With DFT-r2SCAN, we obtain for Mn2CrI4Br2 [No. 12] a density of 4.65 g/cm³, an energy above competing phases of 20 meV/atom and a cohesive energy of 2.83 eV/atom.
With r2SCAN+rVV10, we obtain for Ni7SbAs2 [No. 185] a density of 9.06 g/cm³, an energy above competing phases of 60 meV/atom, a cohesive energy of 4.49 eV/atom and a states at Fermi level of 0.52 per eV per atom.
Calculations on NaHgCl3 [Pnma] with r2SCAN+rVV10 yield a density of 4.24 g/cm³, an energy above competing phases of 46 meV/atom and a cohesive energy of 2.48 eV/atom.
Calculations on RaGe7N10 [No. 7] with DFT-r2SCAN yield a density of 5.78 g/cm³, an energy above competing phases of 21 meV/atom and a cohesive energy of 4.54 eV/atom.
With r2SCAN+rVV10, we obtain for Ra2CoO3 [No. 71] a density of 8.35 g/cm³, an energy above competing phases of 33 meV/atom and a cohesive energy of 4.96 eV/atom.
Calculations on Na4GaAl2Si3O12Cl [No. 9] with DFT-r2SCAN yield a density of 2.49 g/cm³, an energy above competing phases of 0 meV/atom and a cohesive energy of 5.55 eV/atom.
Calculations on Sr2F5 [No. 72] with DFT-r2SCAN yield a density of 4.58 g/cm³, an energy above competing phases of 32 meV/atom, a cohesive energy of 4.75 eV/atom and a states at Fermi level of 0.10 per eV per atom.
With DFT-r2SCAN, we obtain for Zr6CuBi2 [No. 189] a density of 8.46 g/cm³, an energy above competing phases of -36 meV/atom, a cohesive energy of 5.10 eV/atom and a states at Fermi level of 0.76 per eV per atom.
Calculations on ordered Mg0.5Zn0.5SiP2 [No. 82] with DFT-r2SCAN yield a density of 2.82 g/cm³, an energy above competing phases of 16 meV/atom and a cohesive energy of 3.71 eV/atom.
Calculations on Hf3InC2 [No. 194] with DFT-r2SCAN yield a density of 11.74 g/cm³, an energy above competing phases of -9 meV/atom, a cohesive energy of 7.05 eV/atom and a states at Fermi level of 0.23 per eV per atom.
With DFT-r2SCAN, we obtain for Zr6IrSb2 [No. 189] a density of 8.30 g/cm³, an energy above competing phases of -35 meV/atom, a cohesive energy of 5.94 eV/atom and a states at Fermi level of 0.62 per eV per atom.
Calculations on Pd8In2Te [P4/mmm] with DFT-r2SCAN yield a density of 10.78 g/cm³, an energy above competing phases of -7 meV/atom, a cohesive energy of 4.09 eV/atom and a states at Fermi level of 0.27 per eV per atom.
With DFT-r2SCAN, we obtain for MgAl5O8 [No. 216] a density of 3.55 g/cm³, an energy above competing phases of 203 meV/atom, a cohesive energy of 6.03 eV/atom and a states at Fermi level of 0.10 per eV per atom.
Calculations on TlPt2S3 [No. 164] with DFT-r2SCAN yield a density of 8.56 g/cm³, an energy above competing phases of -38 meV/atom and a cohesive energy of 4.27 eV/atom.
Experiment gives HfSi2 (Cmcm) a density of 8.03 g/cm³ (theoretical density). With DFT-r2SCAN, we obtain for HfSi2 [No. 70] a density of 8.12 g/cm³, an energy above competing phases of 88 meV/atom, a cohesive energy of 5.72 eV/atom and a states at Fermi level of 0.29 per eV per atom.
With rev-vdW-DF2, we obtain for NbMoTe4 [No. 187] a density of 7.50 g/cm³, an energy above competing phases of 27 meV/atom and a states at Fermi level of 0.55 per eV per atom.
With DFT-r2SCAN, we obtain for Sc5Sb4Te [No. 71] a density of 5.48 g/cm³, an energy above competing phases of 6 meV/atom, a cohesive energy of 4.44 eV/atom and a states at Fermi level of 0.26 per eV per atom.
In the lab, LuVO4 (zircon type, I41/amd) shows a density of 6.23 g/cm³. With DFT-r2SCAN, we obtain for scheelite-type LuVO4 [No. 88] a density of 7.09 g/cm³, an energy above competing phases of 21 meV/atom and a cohesive energy of 6.62 eV/atom.
Calculations on Sr4GaSn3 [No. 38] with DFT-r2SCAN yield a density of 4.75 g/cm³, an energy above competing phases of 5 meV/atom, a cohesive energy of 3.22 eV/atom and a states at Fermi level of 0.21 per eV per atom.
With DFT-r2SCAN, we obtain for ZnIn2SnP4 [I-4] a density of 4.64 g/cm³, an energy above competing phases of 3 meV/atom and a cohesive energy of 3.20 eV/atom.
Calculations on HgGeSe [No. 67] with r2SCAN+rVV10 yield a density of 8.23 g/cm³, an energy above competing phases of 94 meV/atom, a cohesive energy of 2.58 eV/atom and a states at Fermi level of 0.15 per eV per atom.
Calculations on Sr2MnS3 [Pnma] with r2SCAN+rVV10 yield a density of 3.81 g/cm³, an energy above competing phases of 12 meV/atom and a cohesive energy of 4.78 eV/atom.
With DFT-r2SCAN, we obtain for Ca3Ga2Si3O12 garnet a density of 4.14 g/cm³, an energy above competing phases of -17 meV/atom and a cohesive energy of 6.00 eV/atom.
When Sr3Ga3TaSi2O14 (P321) is measured, the density is 5.12 g/cm³ (langasite type, single crystal, 298 K). Calculations on langasite-type Sr3Ga3TaSi2O14 with DFT-r2SCAN yield a density of 5.10 g/cm³, an energy above competing phases of -20 meV/atom and a cohesive energy of 5.98 eV/atom.
Calculations on FePd6 [No. 166] with DFT-r2SCAN yield a density of 11.11 g/cm³, an energy above competing phases of 92 meV/atom, a cohesive energy of 4.20 eV/atom and a states at Fermi level of 0.71 per eV per atom.
Calculations on AuGaSn [No. 129] with DFT-r2SCAN yield a density of 9.69 g/cm³, an energy above competing phases of 51 meV/atom, a cohesive energy of 3.29 eV/atom and a states at Fermi level of 0.33 per eV per atom.
With DFT-r2SCAN, we obtain for Nb3GaN [No. 63] a density of 8.29 g/cm³, an energy above competing phases of 8 meV/atom, a cohesive energy of 6.19 eV/atom and a states at Fermi level of 0.45 per eV per atom.
Calculations on RbSO2F [No. 11] with r2SCAN+rVV10 yield a density of 3.04 g/cm³, an energy above competing phases of 52 meV/atom and a cohesive energy of 4.03 eV/atom.
Calculations on YMoO3 [No. 62] with r2SCAN+U yield a density of 6.25 g/cm³ and an energy above competing phases of -22 meV/atom.
With DFT-r2SCAN, we obtain for Y5Ir4Ge10 [No. 127] a density of 8.86 g/cm³, an energy above competing phases of 4 meV/atom, a cohesive energy of 5.47 eV/atom and a states at Fermi level of 0.35 per eV per atom.
Calculations on Hf3Ag4 [I4/mmm] with DFT-r2SCAN yield a density of 12.12 g/cm³, an energy above competing phases of 27 meV/atom, a cohesive energy of 4.43 eV/atom and a states at Fermi level of 0.32 per eV per atom.
Calculations on Sr2Si5N8 [No. 9] with r2SCAN+rVV10 yield a density of 3.82 g/cm³, an energy above competing phases of 13 meV/atom and a cohesive energy of 5.87 eV/atom.